r2SCAN+rVV10 gives Pt2Si (112) [I4/mmm] on a MgCu2 (110) [Fd-3m] substrate an interfacial work of separation of 3.31 J m-2, a shortest nearest-neighbor distance across the interface of 2.26 Å and a Φ(film) − Φ(substrate) of 1.24 eV.

r2SCAN+rVV10 gives P-6m2 MoC(10-10) on Fm-3m TiC(100), fit 2 an interfacial work of separation of 3.03 J m-2, a shortest nearest-neighbor distance across the interface of 1.48 Å and a Φ(film) − Φ(substrate) of 0.755 eV.

r2SCAN+rVV10 gives RuB2 (110) [Pmmn] on an AgAlSe2 (110) [I-42d] substrate (remark: this method failed a lab check: work of separation) an interfacial work of separation of 1.35 J m-2.

r2SCAN+rVV10 gives Ho (0001) [P63/mmc] on a Ba3V2O8 (0001) [R-3m] substrate (remark: this method failed a lab check: work of separation) an interfacial work of separation of 1.42 J m-2.

r2SCAN+rVV10 gives Fm-3m SrO(100) on R-3m Bi2GeTe4(0001) an interfacial work of separation of 0.335 J m-2, a shortest nearest-neighbor distance across the interface of 3.49 Å and a dipole-induced potential shift at the interface of -0.537 eV.

r2SCAN+rVV10 predicts that Ti2GaC (0001) [P63/mmc] on a ScPt (111) [Pm-3m] substrate has an interfacial work of separation of 3.67 J m-2, a shortest nearest-neighbor distance across the interface of 2.52 Å and a Φ(film) − Φ(substrate) of 0.474 eV.

r2SCAN+rVV10 predicts that Pm-3m FeCo(110) on Ia-3 Lu2O3(110) (remark: this method failed a lab check: work of separation) has an interfacial work of separation of 1.40 J m-2.

r2SCAN+rVV10 predicts that P63mc PbI2(0001) [4H polytype] on R-3m CaGa2As2(10-14) has an interfacial work of separation of 0.277 J m-2, a shortest nearest-neighbor distance across the interface of 3.26 Å and a dipole-induced potential shift at the interface of -0.0127 eV.

r2SCAN+rVV10 predicts that Ba2TiO4 (10-1) [P21/c] on a CdSe (110) [F-43m] substrate has an interfacial work of separation of 0.802 J m-2, a shortest nearest-neighbor distance across the interface of 2.23 Å and a dipole-induced potential shift at the interface of -2.27 eV.

r2SCAN+rVV10 predicts that Fm-3m BaF2(111) on Pnnm InS(010) has an interfacial work of separation of 0.610 J m-2, a shortest nearest-neighbor distance across the interface of 2.18 Å and a dipole-induced potential shift at the interface of -3.39 eV.

r2SCAN+rVV10 gives AuSn (10-11) [P63/mmc] on a CdS (10-10) [P63mc] substrate (remark: this method failed a lab check: work of separation) an interfacial work of separation of 0.953 J m-2.

r2SCAN+rVV10 predicts that Fm-3m Ag(111) on P4/mbm KAlF4(001) (remark: this method failed a lab check: work of separation) has an interfacial work of separation of 0.187 J m-2.